DFT results

DFT (PBE) run on ordered In0.5Ga0.5As0.5P0.5 [P3m1], (11-20) surface, film 4.1 angstroms in thickness finished: γ_surf = 0.41 J/m2
DFT (PBE) run on HfPtSi [Pnma], (001) surface, film 11.3 angstroms in thickness (remark: doubtful: it includes the strain energy of another functional's geometry) finished: γ_surf = 2.34 J/m2
PBE+D3(BJ) run on Cd2ZnS3 [P3m1], (11-20) surface, 4.1 Å film (remark: doubtful: it includes the strain energy of another functional's geometry) finished: γ_surf = 0.46 J/m2
DFT-LDA run on O2V(R), (001) surface, film 5.6 angstroms in thickness finished: γ_surf = 1.56 J/m2
MACE-MPA-0 (machine-learned potential) run on BLaNiP [P4/nmm], (100) surface, film 6.0 angstroms in thickness finished: γ_surf = 1.11 J/m2
DFT (PBEsol) run on HfO4Sn [Cmmm], (010) surface, film 6.8 angstroms in thickness finished: γ_surf = 1.07 J/m2
DFT (PBE) run on AlAsGa2Sb2 [Imm2], (100) surface, film 6.4 angstroms in thickness finished: γ_surf = 0.54 J/m2
DFT (PBEsol) run on PbHgS2 [R3m], (11-20) surface, 6.1 Å film finished: γ_surf = 0.26 J/m2
DFT (PBE) run on IrSi2Ti [P2_1/m], (010) surface, film 6.0 angstroms in thickness finished: γ_surf = 1.49 J/m2
TPSS run on AgAsCa [P6_3/mmc], (11-20) surface, film 11.1 angstroms in thickness (remark: doubtful: it includes the strain energy of another functional's geometry) finished: γ_surf = 0.84 J/m2
SevenNet-0+D3(BJ) (machine-learned potential) run on FeSeTe [Pmn2_1], (100) surface, film 7.4 angstroms in thickness finished: γ_surf = 1.22 J/m2
DFT-LDA run on ordered Zr0.5Ti0.5Si [Pmn2_1], (100) surface, film 5.6 angstroms in thickness (remark: doubtful: it includes the strain energy of another functional's geometry) finished: γ_surf = 2.17 J/m2